Simulation summary

orthorhombic BiBa2Sb2 (Immm, no. 71)
functional: r2SCAN+rVV10
net moment: 0.00 μB/atom

tetragonal SnHgAg2S4 (I-42m, no. 121)
functional: HSE06+D3
net moment: 0.00 μB/atom

double perovskite MnMgLa2O6
functional: r2SCAN+U
net moment: 0.00 μB/atom

tetragonal Ga7In8CoSb16 (I-42m, no. 121)
functional: r2SCAN+rVV10
net moment: 0.07 μB/atom

B27 TiSi
functional: r²SCAN
net moment: 0.00 μB/atom

tetragonal Pd6FeTa (P4/mmm, no. 123)
functional: r²SCAN
net moment: 0.00 μB/atom

tetragonal CuZr2Sb3 (P-4m2, no. 115)
functional: r²SCAN
net moment: 0.00 μB/atom

hexagonal Pd6CaAs4 (P-6m2, no. 187)
functional: r²SCAN
net moment: 0.00 μB/atom

Sr2CuO2Cl (R-3m)
functional: r2SCAN+rVV10
net moment: 0.00 μB/atom

monoclinic In2ZnAg2S5 (Cm, no. 8)
functional: r²SCAN
net moment: 0.00 μB/atom

triclinic Zn3Cu6As4S12 (P1, no. 1)
functional: r²SCAN
net moment: 0.00 μB/atom

trigonal Al2Cu4Ti3 (P-3m1, no. 164)
functional: r²SCAN
remark: the magnetic order is undecided
net moment: 0.00 μB/atom

orthorhombic Au3Ag2Ba (Cmcm, no. 63)
functional: r²SCAN
net moment: 0.00 μB/atom

hexagonal BiSc2Te (P6_3/mmc, no. 194)
functional: r²SCAN
net moment: 0.00 μB/atom

monoclinic Ni3Te2 (P2_1/m, no. 11)
functional: r2SCAN+rVV10
net moment: 0.06 μB/atom

triclinic CrAg2F8 (P-1, no. 2)
functional: r²SCAN
net moment: 0.00 μB/atom

trigonal Hf6C (P-31m, no. 162)
functional: GGA-PBEsol
net moment: 0.00 μB/atom

monoclinic Ga2Cd3Te6 (C2, no. 5)
functional: r2SCAN+rVV10
net moment: 0.00 μB/atom

La4C (Pm-3m)
functional: r²SCAN
net moment: 0.37 μB/atom

trigonal Zn2SrP2 (P-3m1, no. 164)
functional: r²SCAN
net moment: 0.00 μB/atom

tetragonal Bi3Hg3Pu2 (P-4m2, no. 115)
functional: r²SCAN
net moment: 0.00 μB/atom

orthorhombic CuAgSe4 (P2_12_12_1, no. 19)
functional: rev-vdW-DF2
net moment: 0.00 μB/atom

monoclinic Ti2HfN3 (C2/m, no. 12)
functional: r²SCAN
net moment: 0.00 μB/atom

monoclinic Bi2AsSe2 (C2/m, no. 12)
functional: r2SCAN+D4
net moment: 0.00 μB/atom

hexagonal Ga2Mo (P6_222, no. 180)
functional: r²SCAN
net moment: 0.00 μB/atom

trigonal V5Ba5O14 (P-3m1, no. 164)
functional: r2SCAN+U
remark: the magnetic order is undecided
net moment: 0.29 μB/atom

trigonal Cu7Ni5 (P-3m1, no. 164)
functional: r²SCAN
remark: the magnetic order is undecided
net moment: 0.29 μB/atom

tetragonal In3ScS6 (I4_1/amd, no. 141)
functional: r²SCAN
net moment: 0.00 μB/atom

hexagonal WP (P-6m2, no. 187)
functional: r²SCAN
net moment: 0.00 μB/atom

ThCo2Ge2 (I4/mmm)
functional: r²SCAN
net moment: 0.35 μB/atom

Mg5VO6 (C2/m)
functional: HSE
net moment: 0.00 μB/atom

monoclinic BaSi2O5
functional: r²SCAN
net moment: 0.00 μB/atom